Simulation summary

r²SCAN predicts that TiScN (space group Pmc21, orthorhombic) has a ρ of 4.19 g/cc, a formation energy with respect to competing phases of 178 meV/atom, a cohesive energy of 5.79 eV per atom and a density of states at the Fermi energy of 0.26 per eV per atom.

r²SCAN predicts that Zr3ZnC (space group Cmcm) has a ρ of 6.56 g/cc, a formation energy with respect to competing phases of -21 meV/atom, a cohesive energy of 5.82 eV per atom and a density of states at the Fermi energy of 0.62 per eV per atom.

r²SCAN gives Al4Fe3Mn2 (space group I4/mmm, tetragonal) a ρ of 5.50 g/cc, a formation energy with respect to competing phases of 55 meV/atom, a cohesive energy of 4.10 eV per atom and a density of states at the Fermi energy of 0.53 per eV per atom.

r2SCAN+rVV10 gives CoTaTi2 (space group P4/mmm, tetragonal) a ρ of 9.10 g/cc, a formation energy with respect to competing phases of 42 meV/atom, a cohesive energy of 5.95 eV per atom and a density of states at the Fermi energy of 0.83 per eV per atom.

vdW-DF3-opt2 predicts that NbTeSe (space group R3m) has a ρ of 6.91 g/cc, a formation energy with respect to competing phases of 28 meV/atom and a density of states at the Fermi energy of 1.17 per eV per atom.

r2SCAN+rVV10 gives BiHgLi2 (space group F-43m, cubic) a ρ of 7.83 g/cc, a formation energy with respect to competing phases of 185 meV/atom, a cohesive energy of 1.87 eV per atom and a density of states at the Fermi energy of 0.65 per eV per atom.

r2SCAN+rVV10 predicts that Sb2OSeS (space group C2/m) has a ρ of 5.39 g/cc, a formation energy with respect to competing phases of 3 meV/atom and a cohesive energy of 3.53 eV per atom.

r2SCAN+D4 gives Al2(C8H22N2)(PO4)2F2 (space group P-1, triclinic) a ρ of 1.67 g/cc and a formation energy with respect to competing phases of 68 meV/atom.